First-principles data

monoclinic nickel tungsten oxide, under biaxial strain of -0.75% in the (001) plane by r²SCAN → magnetic moment 0.3 μB/atom